Computed values

Within DFT (PBEsol), CGe9Si2 in No. 156 is found to have a volume of 20 Å³/atom.

Within HSE06 hybrid DFT, Ge3Si3C2 in No. 25 (6 GPa) is found to have a volume of 15 Å³/atom.